DFT results

r2SCAN with semicore states run on amorphous gallium-zinc oxide (5:1 Ga:Zn), Ga atom (bonded to 4 O at 1.84 to 2.02 Å), defect-free, melt-quenched sample 5 (remark: such values missed their lab check; a learned potential made the glass) finished: C_Q (e²qQ/h) of ⁷¹Ga = -33.0 MHz
TASK run on interstitial H near the interface of SiO2 on Si0.5Ge0.5(001) strained to Si, 0.6 Å into the amorphous SiO2 from interface 1, bonded to 1 Si at charge +1, bonded to 1 Si at charge -1 (remark: one site in one model; shallow levels aren't counted; includes a wider rearrangement of the stack; its rebonding leaves an atom further out short of a bond) finished: stable charge state at the VBM of Si₀.₅Ge₀.₅ = 1 e, equilibrium charge state with EF at the conduction band edge of Si₀.₅Ge₀.₅ = -1 e
LAK on r2SCAN geometries run on amorphous indium-gallium oxide (1:1 In:Ga), In atom (bonded to 5 O at 2.05 to 2.28 Å), defect-free, melt-quenched sample 8 (remark: such values missed their lab check, which had only other elements; a learned potential made the glass) finished: quadrupole coupling constant C_Q of ¹¹⁵In = 314 MHz
r2SCAN+rVV10 run on bare silicon (001) surface with a 2×1 reconstruction, gain peak (mostly the Si-H stretch of SiH2 bonded to Cl and Ge; the higher in wavenumber of 2 such) in the infrared difference spectrum (after less before, reacting groups only, field normal to the surface, 20 cm-1 line width) of the step SiH3Cl(g) → SiH2Cl* + H* (at the two atoms of one dimer (bare Si and bare Ge)), 2.4 nm² supercell (remark: the product may have lower forms) finished: harmonic normal-mode frequency = 2231 1/cm
r2SCAN run on HfZrO4 in Pc, Fe on Hf's site, net spin 4 μB at charge +2 and 5 μB at charge +1, in a metastable form at charge +2 (remark: the same atoms are lower as another defect; may be a broken-symmetry spin state; the spin is unsure; a lower electronic state was found; the carrier changes its orbital on the way; from an extrapolated curve; such barriers missed their lab check, and real ones can be far lower) finished: classical electron capture barrier at charge +2 from the configuration coordinate diagram = 2.13 eV, nonradiative electron capture barrier in the Marcus approximation, charge state +2 before capture = 1.83 eV
harmonic transition-state theory on RPBE//rev-vdW-DF2 run on elementary step Si₃H₈* → SiH₃SiH₂SiH₂* + H* on the F-precovered (5.1 per nm²) Si-terminated IrSi(011) surface, axes b < a < c, 1.57 nm² surface supercell finished: log10 kb (s⁻¹ per site, unit coverages) at 300 °C = -0.5
DD-r2SCAN run on fluorite CaF₂, oxygen dopant on a fluorine site (O_F), total magnetization (μB): 0 for q = +1, 1 for q = 0 (remark: a lower electronic state was found; one vibration describes it poorly; the carrier changes its orbital on the way; such barriers missed their lab check, and real ones can be far lower) finished: nonradiative electron capture barrier in the Marcus approximation, charge state +1 before capture = 0.61 eV, hole capture barrier from Marcus theory (initial charge state 0) = 0.08 eV
RPBE on r2SCAN geometries run on Ru₂Al₃ in I4/mmm, Au impurity, Δμi ≤ 0 and vacancy E_f ≥ 0 as the only bounds on the rich limits, no limits from other compounds (remark: the same calculation in r2SCAN missed its lab check; this route is in doubt) finished: Ru-rich equilibrium activation enthalpy of diffusion via V_Ru, with its most stable site as the zero of energy = 5.23 eV, equilibrium activation energy for diffusion by the Al vacancy mechanism, relative to its most stable site (Ru-rich limit) = 2.76 eV, equilibrium activation energy for diffusion by the Ru vacancy mechanism, relative to its most stable site (Al-rich limit) = 3.55 eV, Al-rich equilibrium activation enthalpy of diffusion via V_Al, with its most stable site as the zero of energy = 6.68 eV